With DFT-r2SCAN, we obtain for SrAlSiH in P3m1 a maximum thickness-mode coupling k_t² for longitudinal bulk acoustic waves of 3.3 %, a d33,max of 8.8 pC/N, a largest e33 over all crystal orientations of 0.62 C/m2, a max. clamped-film piezoelectric constant e31,f of 0.41 C/m2, a g33,max of 54.8 mV m/N and a maximum piezoelectric energy-harvesting FOM (e31,f)²/(ε_0ε_r) of 1.1 GPa. With DFT-r2SCAN, we obtain for HoCuGeCl6 in R3 a maximum thickness-mode coupling k_t² for longitudinal bulk acoustic waves of 36.9 %, a d33,max of 62.9 pC/N, a largest e33 over all crystal orientations of 1.01 C/m2, a max. clamped-film piezoelectric constant e31,f of 0.39 C/m2, a g33,max of 405.5 mV m/N and a maximum piezoelectric energy-harvesting FOM (e31,f)²/(ε_0ε_r) of 1.2 GPa. Calculations on LiBaBr3 in Ama2 with r²SCAN+rVV10 yield a maximum thickness-mode coupling k_t² for longitudinal bulk acoustic waves of 29.6 % and a largest e33 over all crystal orientations of 0.94 C/m2. With DFT-r2SCAN, we obtain for Ce5Sm2O13 in R3m a maximum thickness-mode coupling k_t² for longitudinal bulk acoustic waves of 0.6 %, a d33,max of 4.3 pC/N, a largest e33 over all crystal orientations of 0.58 C/m2, a max. clamped-film piezoelectric constant e31,f of 0.51 C/m2, a g33,max of 19.2 mV m/N and a maximum piezoelectric energy-harvesting FOM (e31,f)²/(ε_0ε_r) of 1.1 GPa. With DFT-r2SCAN, we obtain for NaBaRhH6 in F-43m a maximum thickness-mode coupling k_t² for longitudinal bulk acoustic waves of 7.1 %, a d33,max of 22.9 pC/N, a largest e33 over all crystal orientations of 0.58 C/m2, a g33,max of 219.0 mV m/N, a hydrostatic piezoelectric charge coefficient of 0.0 pC/N and a largest shear piezoelectric strain constant of 39.6 pC/N. Calculations on α-SrAl2O4 with DFT-r2SCAN yield a maximum thickness-mode coupling k_t² for longitudinal bulk acoustic waves of 7.3 %, a d33,max of 8.6 pC/N, a largest e33 over all crystal orientations of 0.94 C/m2, a max. clamped-film piezoelectric constant e31,f of 0.53 C/m2, a g33,max of 99.5 mV m/N and a maximum piezoelectric energy-harvesting FOM (e31,f)²/(ε_0ε_r) of 3.4 GPa. Calculations on LiBaIrH6 in R3m with DFT-r2SCAN yield a maximum thickness-mode coupling k_t² for longitudinal bulk acoustic waves of 17.1 % and a largest e33 over all crystal orientations of 1.12 C/m2. Calculations on KH2PO4 in Fdd2 with DFT-r2SCAN yield a maximum thickness-mode coupling k_t² for longitudinal bulk acoustic waves of 0.2 %, a d33,max of 2.1 pC/N, a largest e33 over all crystal orientations of 0.08 C/m2, a max. clamped-film piezoelectric constant e31,f of 0.11 C/m2, a g33,max of 52.0 mV m/N and a maximum piezoelectric energy-harvesting FOM (e31,f)²/(ε_0ε_r) of 0.3 GPa. Calculations on Li4(BH4)(NH2)3 in I213 with DFT-r2SCAN yield a maximum thickness-mode coupling k_t² for longitudinal bulk acoustic waves of 0.1 %, a largest e33 over all crystal orientations of 0.04 C/m2, a max. clamped-film piezoelectric constant e31,f of 0.04 C/m2, a maximum piezoelectric energy-harvesting FOM (e31,f)²/(ε_0ε_r) of 0.0 GPa, a hydrostatic piezoelectric charge coefficient of 0.0 pC/N and a maximum thickness-shear electromechanical coupling coefficient k² of 0.2 %. Calculations on CaMgF4 in Cmc21 with DFT-r2SCAN yield a maximum thickness-mode coupling k_t² for longitudinal bulk acoustic waves of 12.8 %, a largest e33 over all crystal orientations of 1.28 C/m2, a max. clamped-film piezoelectric constant e31,f of 2.70 C/m2, a maximum piezoelectric energy-harvesting FOM (e31,f)²/(ε_0ε_r) of 41.3 GPa, a hydrostatic piezoelectric charge coefficient of 1.0 pC/N and a lowest eigenvalue of the piezoelectric strain tensor d_3jk (field along polar axis 3) of -1.9 pC/N. With DFT-r2SCAN, we obtain for K4Al3Si3O12Cl in P-43n a maximum thickness-mode coupling k_t² for longitudinal bulk acoustic waves of 0.0 %, a d33,max of 0.1 pC/N, a largest e33 over all crystal orientations of 0.01 C/m2, a max. clamped-film piezoelectric constant e31,f of 0.01 C/m2, a g33,max of 3.2 mV m/N and a maximum piezoelectric energy-harvesting FOM (e31,f)²/(ε_0ε_r) of 0.0 GPa. With DFT-r2SCAN, we obtain for TiGeO4 in I-4m2 a maximum thickness-mode coupling k_t² for longitudinal bulk acoustic waves of 0.3 %, a d33,max of 2.0 pC/N, a largest e33 over all crystal orientations of 0.38 C/m2, a max. clamped-film piezoelectric constant e31,f of 0.68 C/m2, a g33,max of 13.5 mV m/N and a maximum piezoelectric energy-harvesting FOM (e31,f)²/(ε_0ε_r) of 4.1 GPa.